Computed values

Crystal, Symmetry, System, Theory, Remark, Result
Al(N(CH3)2)2(ads) + CuCl(ads) → Al(N(CH3)2)2Cl(ads) + Cu(ads) on θ-CuAl2(101) with mixed Al/Cu termination, -, -, rev-vdW-DF2, this method puts whole depositions too far uphill, ΔE_rxn (species adsorbed separately) -0.63 eV
"bare Si(100), with buckled dimers (p(2×2))", -, "gain peak (mostly the antisymmetric deformation of CH3 bonded to N) in the infrared difference spectrum (after less before, reacting groups only, field normal to the surface, 20 cm-1 line width) of the step Hf(NEtMe)4 → Hf(NEtMe)3* + NEtMe*, 1.2 nm² cell", r2SCAN+rVV10, not checked against measurements; the product may have lower forms, "IR intensity increase ΔI per cell, as one line of the same peak height 7.5 km/mol"
the reaction PF2O* → PFO* + F* on Pt(111), -, -, harmonic transition-state theory on r2SCAN+rVV10//rev-vdW-DF2, the same calculation in rev-vdW-DF2 missed its lab check on barriers, "200 °C forward rate constant, log10(k/s⁻¹) -4.6; 300 °C forward rate constant, log10(k/s⁻¹) -1.6; 400 °C forward rate constant, log10(k/s⁻¹) 0.6; log10 of the reverse rate coefficient in s⁻¹ per surface site at 300 °C, for unit coverages of the reacting species 6.7"
α-Bi2Te3, -, "Ge(Bi), at the chemical-potential limit giving the lowest formation energy, Δμ(Ge) = 0 eV, Δμ(Bi) = -0.41 eV (elemental references)", r2SCAN+rVV10 with HSE06 band edges + a hydrogenic model with r2SCAN's band mass, not checked against measurements, formation energy at the VBM for charge state 0 0.68 eV
NiAl, Pm-3m, "Cu-O pair (Cu on Ni's site and O off-centre on a vacant Ni site), CsCl type structure, 108-site supercell, 3.12 Å apart, on lattice sites 2.86 Å apart, sharing 2 host neighbours, O beside 4 Al and 1 Ni", r²SCAN, -, closest O-Al contact 1.97 Å; off-center displacement of O 1.16 Å
monoclinic ZrO2(001) hydroxylated to 7.5 bridging OH/nm², -, "reaction O-H* + WF6 → O-WF5* + HF (first ligand exchange), calculated in a cell of 1.07 square nanometers", r2SCAN+rVV10, charges from the smooth valence density, effective Bader charge at the TS geometry of the H atom taking part in the reaction 0.69 e; effective Bader charge at the TS geometry of the W atom taking part in the reaction 3.32 e; effective Bader charge at the TS geometry of the F atom taking part in the reaction -0.70 e
bare Co(0001), -, "ordered monolayer of the carboxylic acid C12H22O2 (R-COOH → RCOO* + ½ H2, R = undec-10-enyl), 5.44 molecules per nm², 2 per cell", r2SCAN+rVV10 on rev-vdW-DF2 geometries, not checked against measurements, energy of reaction per attached molecule starting from the unfunctionalised substrate and the gas (negative if downhill) -1.91 eV; work function of the bare surface 5.12 eV
amorphous Ga-Zn oxide (Ga:Zn = 2:1), -, "Ga atom (bonded to 4 O; 3.96 Å from the defect) at interstitial H (charge -1; as H on metal; nearest metals Ga at 1.6 Å, Zn at 1.9 Å, Ga at 3.0 Å, Ga at 3.3 Å and Ga at 3.6 Å)", r²SCAN, such values missed their lab check; a learned potential made the glass; usually not the lowest form at this charge; includes a lasting rearrangement of the glass, ⁷¹Ga QCC (C_Q) 11.7 MHz; ηQ 0.63
amorphous InGaZnO_x (In/Ga/Zn molar ratio 4/1/1), -, "Ga atom (bonded to 4 O; 3.96 Å from the defect) at an O vacancy holding one H (charge -1; as H on metal; the missing O was bonded to 4 In; nearest metals In at 1.8 Å, In at 2.1 Å, In at 2.5 Å, In at 2.5 Å and Ga at 3.4 Å)", LAK on r2SCAN geometries, "such values missed their lab check; a learned potential made the glass; it may ionize in a larger cell; metals trap two of the electrons, and in HSE06 such forms are almost never as stable as charge +1", ⁷¹Ga QCC (C_Q) 8.1 MHz
one Re adatom on free-standing monolayer 1H-MoS2 with one Mo replaced by Nb, -, "landing site, 81 atoms in the sheet supercell", r2SCAN+rVV10, -, "absolute HOMO level on the vacuum scale, atom side -5.20 eV; energy of the lowest unoccupied state referenced to the atom-side vacuum level -4.53 eV"
α-Al2O3, R-3c, "C on O's site next to Si on Al's site, charge +2, spin 1/2, about C1 symmetry, nucleus: O with 4 Al at 1.86 to 2.12 Å, 2.53 Å from the atom with the most spin", r2SCAN on HSE06 geometries, in a test radical the isotropic part was over 25% off the all-electron value, isotropic ¹⁷O hyperfine constant A_iso -26.4 MHz; ¹⁷O dipolar hyperfine coupling T (A∥ = a_iso + 2T) -9.29 MHz
an antiparallel bilayer of GaSe-type InS on ZrSe2 in AbC BaaB stacking, -, "sites lettered from the bottom, anions in capitals, strained to a common lattice", rev-vdW-DF2 with spin-orbit coupling, not checked against measurements, VBM at Γ relative to the vacuum level above -5.801 eV; layer 1 contribution to the VBM (layers counted from the bottom) 100 %; layer 2 contribution to the VBM (layers counted from the bottom) 0.00 %; CBM at M vs. vacuum (top surface) -5.390 eV; fraction of the CBM state localized on layer 1 from the bottom 99 %; fraction of the CBM state localized on layer 2 from the bottom 1 %
amorphous In-Zn oxide (In:Zn = 1:2), -, "O atom (bonded to 3 In and 1 Zn; 3.77 Å from the defect) at an O vacancy with two H 4.1 and 4.2 Å away (charge 0; as two H on metals; the missing O was bonded to 4 In; the metals nearest to the vacant site are In at 2.3 Å, In at 2.6 Å, In at 2.6 Å, In at 2.8 Å and Zn at 3.0 Å)", LAK on r2SCAN geometries, such values missed their lab check; a learned potential made the glass, C_Q (e²qQ/h) of ¹⁷O 2.25 MHz
gaseous PtMe2(PMe3)⁺, -, "doublet, cation of: dimethyl(trimethylphosphine)platinum", ωB97X-D3(BJ), -, vibrational zero-point energy 5.122 eV
"*CH3CHCH2 → *CH2CHCH2 + *H on CO*-precovered Ir(211), 7.3 CO* nm⁻²", -, 1.09 nm² of surface per periodic cell, optB88-vdW//rev-vdW-DF2, "the same calculation in rev-vdW-DF2 missed its lab check on clean surfaces' barriers; the layer rearranges into a higher form than its reference, and a lower one may exist; the layer rearranges into a lower form than its reference; the layer has a lower arrangement that the search missed; the barrier may be too high, as the path starts above the reactants' lowest state", reverse barrier referenced to the products adsorbed separately 0.69 eV
gaseous S(OH)(OtBu)⁻, -, "doublet, rearranged, anion of: (tert-butoxo)(hydroxo)sulfur", ωB97X-D3(BJ), -, Hirshfeld atomic charge of S -0.35 e; Hirshfeld spin population on the S atom 0.63
monoclinic HfO2, P21/c, "S(O)–Ba(Hf), charge +1, spin 1/2, on the O site with 3 Hf at a mean 2.08 Å, about C1 symmetry, nucleus: S with 2 O at 1.66 to 2.02 Å, 3 Hf at 2.48 to 3.21 Å and 1 Ba at 2.84 Å, part of the defect and with the most spin", HSE, "this charge is never the stable one; the sign means little, as η is near 1", CQ(³³S) -48.1 MHz; quadrupolar asymmetry parameter ηQ 0.94
non-crystalline In-Ga oxide of metal composition In:Ga = 1:5, -, "O atom (bonded to 3 Ga at 1.86 to 1.87 Å), undefected host, quenched structure no. 3", r²SCAN, such values missed their lab check; a learned potential made the glass, C_Q (e²qQ/h) of ¹⁷O 5.98 MHz; ηQ 0.18
α-cristobalite SiO2(101) surface with 4.9 single silanol groups per nm², -, "band of the C-C stretch of CH bonded to two C and Ru (mixed with the bend of CH bonded to two C and Ru; the higher in wavenumber of 2 such; 2 modes per cell) at the reacting site before the step O-Ru(C5H5)* + HCOOH → O-Ru(O2CH)* + CpH (earlier: RuCp2 binds at O-H and loses Cp as CpH), cell covering 1.6 square nanometres", GGA-PBEsol, such values missed their lab check in r2SCAN+rVV10, harmonic band position averaged over modes with intensities as weights 1352 cm⁻¹
Si cluster model Si(SiH3)F2-H undergoing Si-H oxidation by aqueous HO2⁻, -, "microsolvated by 3 additional H2O, c(etchant) = 1 mol/L, oxidation in multiple steps", PBE0-D3(BJ)/SMD//B3LYP-D4, this method missed its lab check, activation free energy at 25 °C (largest rise from the reactants or any earlier minimum) 66.7 kJ mol⁻¹; common logarithm of the transition-state theory (TST) rate per bond per second in 1 molar etchant at 25 °C 1.1
"Mo(110), with half a layer of O in threefold hollows (2×1)", -, "C atom (in C12H27HfO3; bonded to 3 H and C; one of 9 alike) of reacted Hf(OtBu)4 (split into C12H27HfO3 (on O) and C4H9O (on Mo)), coverage 0.55 per nm²", r2SCAN+rVV10, other products may be lower, d(C–H) 1.09 Å; length of the C–C bond 1.53 Å; height above the topmost non-hydrogen atom of the adsorbate-free surface 3.6 Å
elementary step Ru(CO)4* + O* ⟶ Ru(CO)3* + CO2* on O-precovered Ru(0001) at 10.1 O per nm², -, 1.59 nm² of surface per periodic cell, rev-vdW-DF2, "the barrier may be too high, as the path starts above the reactants' lowest state; the barrier may be too low, as DFT didn't follow the whole path; DFT didn't follow the whole path", "Ru-C separation at the saddle point for the dissociating bond 2.02 Å; C–O distance in the transition state, forming bond 1.83 Å; absolute value of the transition-state imaginary frequency, frozen slab 438 cm⁻¹; net Bader charge of the adsorbate at the transition state -0.69 e; zero-point energy correction to the forward activation energy -0.02 eV"
SiH4(ads) on Cl-precovered Rh(211) with an Cl areal density of 5.6 × 10^14 cm⁻², -, 1.07 nm² of surface per periodic cell, r2SCAN+rVV10//rev-vdW-DF2, "the same calculation in rev-vdW-DF2 missed its lab check on clean surfaces; an adsorbed state may be short-lived; only a state on top of the layer, and a chemisorbed one may have been missed; it may split as it lands; the slab's lower magnetic state isn't used", "surface binding energy of the adsorbate, Eb (negative if bound) -0.21 eV"
Al_Mo substitution at the coincidence-site-lattice interface between tetragonal MoSi2(110) and bcc Ta(110), -, "1 solute per 1.06 nm², 3:7 surface unit cell match, twist angle 24.7°, Ta strain 1.4% and -3.1%", r²SCAN, "this method missed its lab check; an idealized interface, with no sites tried inside the Ta; the conductor would break within itself first", "Rice-Wang change in work of separation per solute atom, solute on the Ta fracture surface (negative if embrittling) -0.42 eV; Δ(2γ_int), solute on the Ta fracture surface -0.06 J m⁻²"
gas-phase reaction Hf(CH3)2Cp2 + SiH3OSiOSiH3 → Hf(Si(CH3)(OSiH3)2)(CH3)Cp2, -, "second reactant: a molecular model of a twofold Si, which is a silylene; surface modeled: silica", transition-state theory with Eckart tunneling on ωB97M-V//ωB97X-D3(BJ), "not checked against measurements; overstated, as the saddle lies below the reactants", "log10 k at 100 °C (high-pressure limit, k in cm³ molecule⁻¹ s⁻¹) -14.6; log10 k at 200 °C (high-pressure limit, k in cm³ molecule⁻¹ s⁻¹) -15.0; log10 k at 300 °C (high-pressure limit, k in cm³ molecule⁻¹ s⁻¹) -15.2; log10 k at 400 °C (high-pressure limit, k in cm³ molecule⁻¹ s⁻¹) -15.4"
4H-SiC, -, "N(C)–Cl(C), lowest-energy structure taken separately for each charge", HSE, not checked against measurements, "lowest eigenvalue of the elastic dipole tensor in charge state +2, with the Fermi level at the VBM (positive for lattice expansion) 3.8 eV; intermediate principal value of the elastic dipole tensor (positive = expansive) for charge state +2, Fermi level at the VBM 12.7 eV; P_max(q = +2, EF = E_VBM), largest eigenvalue of the elastic dipole tensor (positive = expansion) 33.6 eV"
ScAl, Pm-3m, "interstitial S, most stable site, S next to 2 Al and 4 Sc, S taken from H2S with release of H2", PBEsol on rescaled r2SCAN geometries, not checked against measurements, dissolution energy neglecting zero-point vibrations -0.25 eV; ZPE-corrected solution energy (ZPE from r2SCAN) -0.31 eV
zinc-blende GaP, F-43m, "Pt on Ga's site, net spin 1 μB at charge 0 and 0 μB at charge -1", DD-r2SCAN, the spin is unsure, (0/−) level relative to the valence band maximum 0.97 eV; (0/−) level's depth below the conduction band minimum 1.39 eV
hafnon (HfSiO4), -, Cu(Hf), r²SCAN, the spin is unsure, μ_Cu in the PAW sphere at defect charge state q = -1 0.98 μB; μ_Cu in the PAW sphere at defect charge state q = -2 0.77 μB
SiH3N(CH3)2 adsorbed on Si-terminated C54-TiSi2(111) precovered with 8.8 Si per nm², -, 1.36 nm² cell, r2SCAN+rVV10//rev-vdW-DF2, the same calculation in rev-vdW-DF2 missed its lab check on clean surfaces, "surface binding energy of the adsorbate, Eb (negative if bound) -0.98 eV"
"C dangling bond (backed by three Si, a C adatom over a second-layer C) with added F near the interface of nitrided SiO2 on the polar faces of 4H-SiC", -, 0.4 Å past interface 1 into nitrided amorphous SiO2 on the 4H-SiC(0001) Si face, HSE, one site in one model, "net spin moment, q = +1 1 μB; nearest-neighbour distance of the F atom (F–C), q = +1 1.367 Å; atomic charge of F in the intrinsic atomic orbital basis, charge state +1 -0.27 e; largest atomic Hirshfeld spin population, on Si, charge state +1 0.24 μB"
"bare Ge(100), with buckled dimers (p(2×2))", -, "Cl atom (bonded to Ta; Cl-Ta 2.33 Å; one of 3 alike) of intact adsorbed TaCl5, coverage 0.78 per nm²", r2SCAN ΔSCF on r2SCAN+rVV10 geometries, "its lab check passed, but had no case like this; less sure, as electrons probably drifted into a level that the hole pulls down", BE(Cl 2p3/2) relative to E_vac of the surface prior to adsorption (single-line experimental calibration) 203.78 eV